Benchmark for PbTm2Se4 (Pnma)

### Density
| source | value | notes |
|---|---|---|
| r²SCAN+rVV10 | 7.66 g/cm³ | calculated |
| experiment | 7.594 g/cm³ | orthorhombic, calculated from X-ray cell |